gold in Im-3m, No. 229 by PW91 (remark: doubtful) => average DOS within approximately ±0.2 eV of the Fermi level 0.279 states/eV per atom